We ran r2SCAN+rVV10 on a diplatinum silicide (112) (I4/mmm)/tantalum borate (100) (I4_1/amd) stack and found that its shortest distance across is 1.80 Å and its interface dipole is 0.206 eV.

We ran r2SCAN+rVV10 on Fm-3m DyH2(111) on P-3m1 CaO2H2(0001) and found that its shortest distance across is 1.49 Å and its interface dipole is 2.49 eV.

We ran r2SCAN+rVV10 on a cadmium (0001) (P6_3/mmc)/carbon (111) (Fd-3m) stack and found that its shortest distance across is 2.36 Å and its interface dipole is -1.11 eV.

When a Nb3Pt (100) (Pm-3n)/AlGaN2 (010) (Pmc2_1) [wurtzite (10-10)] stack is calculated with r2SCAN+rVV10, the shortest distance across is 2.03 Å and the interface dipole is 0.197 eV.

We ran r2SCAN+rVV10 on a titanium (10-10) (P6_3/mmc)/Ga2AsP (100) (P-4m2) [zincblende (110)] stack and found that its shortest distance across is 2.38 Å and its interface dipole is -0.537 eV.

When a tantalum nitride (100) (Fm-3m)/Bi12GeO20 (100) (I23) stack is calculated with r2SCAN+rVV10, the shortest distance across is 1.78 Å and the interface dipole is -0.00322 eV.

When a SrTl (110) (Pm-3m)/calcium oxide (100) (Fm-3m) stack is calculated with r2SCAN+rVV10, the shortest distance across is 2.62 Å and the interface dipole is 1.55 eV.

When a niobium nitride (10-10) (P-6m2)/strontium hafnate (010) (Pnma) stack is calculated with r2SCAN+rVV10, the shortest distance across is 2.20 Å and the interface dipole is 1.45 eV.